Simulation summary

Sn2GeSiO8 (space group Cmm2, orthorhombic) by DFT-PBE → E_f -1.80 eV/atom
Mg2Hg4S3Te3 (space group P3m1, trigonal) by DFT-PBEsol → E_f -0.46 eV/atom